Simulation summary

Within ωB97M-V//ωB97X-D3(BJ), the LaCl2⁺ + SiH3 dissociation channel of isolated La(SiH3)Cl2⁺ (remark: not checked against measurements) is found to have a dissociation energy at 0 K of 0.60 eV.